Crystal; Symmetry; Case; Theory; Result
tetragonal Ru-Co-Al compound RuCoAl2; P4/mmm, no. 123; -; LDA (VWN); "electronic density of states near the Fermi level (within about 0.2 eV) 0.597 states/eV per atom; mean Fermi velocity ⟨vF⟩ 3.707 10⁵ m/s"
hexagonal Li6CSe; P-6m2, no. 187; at 6 GPa; RPBE; electronic density of states near the Fermi level (within about 0.2 eV) 0.102 states/eV per atom